Calculations on Ni₅Rh₆Cu (Immm) with r²SCAN yield a net moment of 0.8 μB per atom.
Calculations on BaMn₂TiSi₂O₁₀ (P2₁/m) with r²SCAN+U yield a net moment of 0.5 μB per atom.